InGa₂P₃ (Cmc2₁), temperature: 300; Boltzmann equation in r2SCAN+rVV10; mean lattice thermal conductivity in r2SCAN with dispersion forces at 300 K 47.0 W/(m K); lattice thermal conductivity in its worst direction at 300 K by the Boltzmann equation in r2SCAN 46.49 W/(m K); ratio of the best direction's lattice thermal conductivity to the worst's at 300 K by the Boltzmann equation in r2SCAN 1.03; mean width of the phonons, as a share of their frequency, at 300 K by the Boltzmann equation in r2SCAN 0.33 %; share of the lattice thermal conductivity that is tunnelling between modes at 300 K by the Boltzmann equation in r2SCAN 0.17 %
La₃NdNi₂Ti₂O₁₂ (P-1); r²SCAN; density 6.64 g/cm³; energy above competing phases 9 meV/atom
YInO₂ (P3m1), no spin; r²SCAN; density 5.61 g/cm³; cohesive energy 5.59 eV/atom; states at Fermi level 0.105 per eV per atom
Mg₅Ag₂Sb₄(221) surface (P-42m); r²SCAN; surface energy 0.5 J/m2
disodium ditungstate (Na₂W₂O₇) (Ima2); r²SCAN; density 6.19 g/cm³; energy above competing phases 50 meV/atom; cohesive energy 5.74 eV/atom
SrMnSn (P4/nmm); r²SCAN; density 5.15 g/cm³; energy above competing phases -13 meV/atom; cohesive energy 3.30 eV/atom
MoNCl (R3m); HSE06+D3; density 5.87 g/cm³; energy above competing phases 615 meV/atom
tungstic oxide (WO₃) (I-43m); HSE06; computed least direct gap 2.69 eV; vs experimental value: WO3 (P21/c): smallest direct gap 3.5 eV (direct optical gap, photoelectrochemical)
LaBi₃Ge₃Se₉S₃ (R3c), temperature: 300; r²SCAN; share of the heat-carrying phonons' scattering that is by four-phonon collisions at 300 K by the Boltzmann equation in r2SCAN 18.9 %; free path beyond which half of the heat is carried at 300 K by the Boltzmann equation in r2SCAN 10.9 nm
Bi₂Hg₄TaF₁₂ (P1), wavelength: 633, thickness: 10; r2SCAN+rVV10; contrast of the reflectance between polarisations at 633 nm 78 points
Ge₂VO₆ (P4₂/mnm); r2SCAN+U; bulk modulus 256 GPa
CrRhF6 (R-3); r2SCAN+U; volume 12 Å³/atom
CaGe2S2 (P-3m1); r2SCAN with spin-orbit coupling; band gap by r2SCAN with spin-orbit coupling 0.00 eV
lutetium stannate (Lu₂Sn₂O₇) (Fd-3m); G0W0 with spin-orbit coupling; computed band gap 5.0 eV
Al2WSiON4 (P63mc); r2SCAN+rVV10; net moment 0.0 μB/atom
Pb2TiSnO6 (P4mm); Meep, on r2SCAN with the gap of HSE06; efficiency of a flat lens's zone at 633 nm 52 %
Cu₂ZnGaSi₂P₃S₃ (P2); r2SCAN+rVV10; density 3.86 g/cm³; energy above competing phases 10 meV/atom; cohesive energy 4.07 eV/atom
BaCa₃Se₄ (R-3m); r2SCAN+rVV10; density 4.23 g/cm³; energy above competing phases 32 meV/atom; cohesive energy 4.78 eV/atom
BaMgCdBiSb (P2/m); r²SCAN; energy of formation -0.8 eV/atom
K₃Mo₄O₁₂ (Im-3m); r²SCAN; least plasma energy over polarisations 4.77 eV; ratio of the second-greatest to the greatest of the three principal plasma energies 1; share of sunlight that a flat surface absorbs 42 %; transmittance of daylight through a film 10 nm thick 97 %; plasmonic quality −ε1/ε2 at 633 nm 0.32; reflectance at 633 nm 32 %
ScAu₄ (I4/m); phonons alone in r2SCAN, at 300 K; mean free path of electrons at 300 K in r2SCAN 16.4 nm
VB₄(010) surface (Pnnm); r²SCAN; work function 5.4 eV
NaPbAt₃(114) surface (Imm2); r2SCAN+rVV10; surface energy 0.2 J/m2
K₃La₂AsS₂ (R-3m); r²SCAN; volume 39 Å³/atom
Ca₂Mg₂N (R-3m); vdW-DF3-opt2; computed band gap 0.0 eV
Ti₃TaRe₄ (Im-3m); r²SCAN; net moment 0.0 μB/atom
CsGeH3 (P21/m); r2SCAN+rVV10; change of the mean refractive index with pressure 65.47 10⁻³ per GPa; largest stress-optic coefficient 20.7 per TPa; largest acousto-optic figure of merit for longitudinal sound 116.94 10⁻¹⁵ s³/kg; largest Brillouin figure n⁷p²/ρv 922.6 10⁻⁹ m² s/kg
Sc₅Sb₄Se (I4/m); r²SCAN; computed band gap 0.0 eV
Ti₂B₂C(20-23) surface (P6₃/mmc); PBEsol; surface energy 3.6 J/m2
CrZrSbO₆ (P-31c); r2SCAN+U; density 5.85 g/cm³; energy above competing phases 44 meV/atom
rhombohedral barium titanium oxide (R3m); G0W0 from r2SCAN, with spin-orbit coupling where it matters, averaged at 300 K, over all directions; mean hole mass by G0W0 2.05 mₑ
hafnium titanate (HfTiO₄) (P2/c), (011) face; r²SCAN; surface energy 1.4 J/m2